Calculated properties

- TiRu₃Al₂ in P3̄m1: PET-OMat-S (machine-learned potential) (remark: without LO-TO splitting) maximum zone-center phonon frequency (no LO-TO splitting) 317 1/cm
- MnTe in Cmcm, +2.4% uniaxial strain along [010], other dimensions held: rev-vdW-DF2 magnetization M 0.0 μB per atom